Compound & Space group & Functional & Result & experimental value \\
\hline
Li3(TeO3)(OH) & P21/m & r²SCAN+rVV10 & theoretical density 3.48 g/cm³; formation energy with respect to competing phases -5 meV per atom; energy of cohesion 4.11 eV atom⁻¹ & - \\
AgSbTe2 & Fd-3m & r²SCAN & theoretical density 7.10 g/cm³; formation energy with respect to competing phases 15 meV per atom; energy of cohesion 2.59 eV atom⁻¹; D(EF) 0.18 per eV per atom & AgSbTe2 (Fm-3m): density 7.12 g/cm³ (composition possibly Ag19Sb29Te52) \\
ClIrTe & P213 & r²SCAN+D4 & theoretical density 9.44 g/cm³; formation energy with respect to competing phases 403 meV per atom & - \\
Lu2Ag2OSe3 & P21 & r²SCAN+D4 & theoretical density 8.12 g/cm³ & - \\
Cd4Sr & I4/mmm & r²SCAN & theoretical density 6.97 g/cm³; energy of cohesion 1.46 eV atom⁻¹; D(EF) 0.36 per eV per atom & - \\
CsF6Mn2 & Imma & r²SCAN+U & theoretical density 3.97 g/cm³; formation energy with respect to competing phases 0 meV per atom & - \\
C5HfTa2W2 & P63/mmc & r²SCAN & theoretical density 14.48 g/cm³; formation energy with respect to competing phases 140 meV per atom; energy of cohesion 8.07 eV atom⁻¹; D(EF) 0.26 per eV per atom & - \\
O5V2 & P21/m & r²SCAN+rVV10 & theoretical density 3.11 g/cm³; energy of cohesion 5.90 eV atom⁻¹ & O5V2 (Pmmn): density 3.36 g/cm³ (293 K), cohesive energy 5.56 eV per atom \\
B5MgNb2 & Cmcm & PBE & theoretical density 5.57 g/cm³; formation energy with respect to competing phases 39 meV per atom; energy of cohesion 6.38 eV atom⁻¹; D(EF) 0.16 per eV per atom & - \\
MgO6Sr2U & P21/c & r²SCAN & theoretical density 6.42 g/cm³; formation energy with respect to competing phases 9 meV per atom; energy of cohesion 6.09 eV atom⁻¹ & - \\
EuGa2 & Immm & r²SCAN & theoretical density 7.21 g/cm³; formation energy with respect to competing phases 31 meV per atom; energy of cohesion 3.23 eV atom⁻¹; D(EF) 0.46 per eV per atom & - \\
AgBiOSe & P4/nmm & r²SCAN+rVV10 & theoretical density 9.12 g/cm³; formation energy with respect to competing phases -9 meV per atom; energy of cohesion 3.57 eV atom⁻¹ & - \\